1. ordered Nb3In0.5Ga0.5 (Pm-3, cubic), +2.4% uniaxial strain along [111], other dimensions held: r2SCAN meta-GGA (remark: doubtful: the cells may differ in a second way, such as a distortion that only some of them made, so their differences needn't come from the stated change) electronic density of states near the Fermi level (within about 0.2 eV) 1.292 states/eV per atom, total energy per atom referenced to zero strain 3.445 meV atom⁻¹
2. ordered Sn0.5Ge0.5Pb3 (Pmm2, orthorhombic), at 1.5 GPa: DFT (PBEsol) electronic density of states near the Fermi level (within about 0.2 eV) 0.255 states/eV per atom
3. AlMo2N (P63/mmc, hexagonal), on the lattice of Mo2CrN: r2SCAN+rVV10 electronic density of states near the Fermi level (within about 0.2 eV) 0.678 states/eV per atom
4. Mg2HfAl (P4/mmm): SCAN+rVV10 electronic density of states near the Fermi level (within about 0.2 eV) 0.409 states/eV per atom, ⟨v_F⟩ 5.655 10⁵ m/s
5. AgCo4Ti3 (R-3m, rhombohedral): DFT (PBEsol) electronic density of states near the Fermi level (within about 0.2 eV) 0.804 states/eV per atom, shear modulus (VRH average) 46.87 GPa, isotropic Young's modulus in the Voigt–Reuss–Hill (VRH) scheme 130.2 GPa, elastic stiffness coefficient c11 292.8 GPa, elastic stiffness coefficient c12 163.1 GPa, elastic stiffness coefficient c13 140.8 GPa
6. V2NbSi (Ama2, orthorhombic), +1% biaxial strain in the (100) plane, other dimensions held: DFT (PBEsol) electronic density of states near the Fermi level (within about 0.2 eV) 1.437 states/eV per atom, total energy per atom referenced to zero strain 4.342 meV atom⁻¹, mean biaxial stress (tension positive) 4.401 GPa
7. CuRuSc2 (Fm-3m, cubic): HSE06 hybrid DFT electronic density of states near the Fermi level (within about 0.2 eV) 0.482 states/eV per atom, ⟨v_F⟩ 6.339 10⁵ m/s, shear modulus (VRH average) 50.36 GPa, isotropic Young's modulus in the Voigt–Reuss–Hill (VRH) scheme 132.9 GPa, elastic stiffness coefficient c11 180.8 GPa, elastic stiffness coefficient c12 93.17 GPa
8. WMoIrCu (Pmm2), at 10 GPa: DFT-LDA electronic density of states near the Fermi level (within about 0.2 eV) 0.661 states/eV per atom, ⟨v_F⟩ 4.182 10⁵ m/s